First-principles data

4H-ZnS [P63mc], +1.6% uniaxial strain along [0001], other dimensions held / WC / E(ε) − E(0) 2.331 meV/atom / uniaxial stress (+ tensile, − compressive) 2.259 GPa
Rh4Bi4Se3S [R3], -0.8% uniaxial strain along [11-20] / PET-OMAD-S (machine-learned potential) / E(ε) − E(0) 0.512 meV/atom / uniaxial stress (+ tensile, − compressive) -1.058 GPa
AlB2-type MgB2 [P6/mmm], +3% uniaxial strain along [11-20], other dimensions held / PET-OMAD-S (machine-learned potential) / E(ε) − E(0) 11.55 meV/atom / uniaxial stress (+ tensile, − compressive) 12.46 GPa
B2 KH, +2.4% biaxial strain in the (001) plane / PET-OMat-S+D3(BJ) (machine-learned potential) / E(ε) − E(0) 3.653 meV/atom / mean in-plane stress σ∥ (positive = tensile) 1.242 GPa